Computed values

Q: What does rVV10 give for Pb2SnCl6 (R-3m) (on the lattice of Pb2SnBr6) (remark: doubtful: a control may not isolate what it is meant to, or may not be quite as described)?
A: The computed Eg^dir is 2.695 eV.

Task: estimate the HSE06 hybrid DFT result for cesium iridium telluride (CsIrTe₂) (R3̄m, #166).
Answer: computed Eg^dir 1.605 eV

Q: What does HSE06 hybrid DFT give for BaCaF4 (I41/amd)?
A: The computed Eg^dir is 8.930 eV.

Task: estimate the DFT (PBEsol) result for Be2SrAs2 (P-3m1).
Answer: computed Eg^dir 1.033 eV